Computed values

* orthorhombic La2Zn4GaAl3 in C222, yttrium replacing lanthanum, 1 in 6: DFT-PBEsol energy of substitution 0.28 eV
* In7As2Sb5 in C2/m, Ge substituting for As, 1 in 6: DFT-HSE06 (remark: doubtful) energy of substitution 0.88 eV
* ilmenite-type CaSnO3, barium replacing calcium, 1 in 6: DFT-HSE06 (remark: doubtful: two programs disagree under PBEsol) energy of substitution 0.92 eV
* tetragonal Ca4PdAg in P4/mcc, nickel replacing palladium, 1 in 4: MS1 (remark: doubtful: it includes the strain energy of another functional's geometry) energy of substitution 1.66 eV
* orthorhombic Mo3NiB3 in Cmcm, niobium replacing molybdenum (15-fold site), 1 in 18: DFT-HSE06 energy of substitution -0.78 eV
* C40 CrSi2 in P6222, O substituting for Si, 1 in 18: DFT-HSE06 energy of substitution 2.15 eV
* tetragonal PdAgSn4 in P4/mmm, lead replacing tin, 1 in 16: PET-OMAD-S (machine-learned potential) energy of substitution 0.28 eV
* wurtzite-stannite Cu2ZnGeS4 in Pmn21, Pt substituting for Cu, 1 in 8: r2SCAN+rVV10 (remark: doubtful: it includes the strain energy of another functional's geometry) energy of substitution 1.73 eV
* orthorhombic NbVNi in Amm2, zirconium replacing vanadium (site 1 of 3), 1 in 12: DFT-PBEsol energy of substitution 1.44 eV
* rhombohedral CdCN2 in R-3m, ruthenium replacing cadmium, 1 in 8: DFT-PBEsol energy of substitution 1.81 eV
* tetragonal Na3TaS4 in I-42m, ruthenium replacing tantalum, 1 in 5: DFT-HSE06 energy of substitution 4.50 eV
* W2B in I4/mcm, Al substituting for W, 1 in 16: DFT-r2SCAN energy of substitution 0.27 eV